Ge(100)-(2×1), with one OH and one H on each dimer, and every OH on the same side of the row, N atom (in C8H25HfN4; bonded to H, 2 C and Hf) of reacted Hf(NMe2)4 (turned into C8H26HfN4O (with H2O from the slab, on Ge and O)), coverage 0.78 per nm²
functional: PBEsol ΔSCF on r²SCAN+rVV10 geometries
remark: not checked against measurements; other products may be lower
N 1s CLS vs. the N site with one Hf and 2 C as bonded neighbours in gas-phase TDMAHf: 1.51 eV

hydroxylated monoclinic HfO2(-111), with 2.3 terminal OH, 2.3 bridging OH and 2.3 H2O per nm², surface O atom (bonded to 2 Hf, and to C of the adsorbate; 1.0 Å below the adsorbate-free surface's top heavy atom) beside intact adsorbed hexafluoroacetylacetone (enol), coverage 0.76 per nm²
functional: r²SCAN on r²SCAN+rVV10 geometries
remark: at best metastable, as a reacted form is lower; a bond of the surface opens
ground-state q_Bader(O): -1.26 e
Bader charge of O with the core hole (hole charge included): -0.74 e

gas-phase H2S activation by Rh(CH2CHCH2)(CO)2 through oxidative addition to yield RhH(CH2CHCH2)(SH)(CO)2
functional: PBE0-D3(BJ)//ωB97X-D3(BJ)
remark: the same calculation in ωB97M-V missed its lab check on transition metals' reaction enthalpies; a species has a lower, rearranged form; the path may end in a higher isomer of the product
heat of reaction ΔH at 298 K: 12.3 kJ/mol

α-Al2O3, complex of calcium incorporated on the aluminum sublattice and chlorine incorporated on the oxygen sublattice, charge +2, spin 1, about C1 symmetry, nucleus: Ca with 7 O at 2.09 to 2.84 Å and 1 Cl at 2.50 Å, part of the defect, 4.04 Å from the atom with the most spin
functional: PBEsol on HSE06 geometries
⁴³Ca nuclear quadrupole coupling constant: -3.88 MHz
Voronoi spin population of the atom: 0.034 electrons